## ZrCl4/β-Si3N4(0001) with 6.0 Cl nm⁻² and 6.0 NH nm⁻², undissociated, 0.67 molecules/nm²
r²SCAN+rVV10 results
shortest nonbonded distance from adsorbate Zr to surface Cl: 4.33 Å
largest change in Zr-Cl bond length on adsorption: 0.004 Å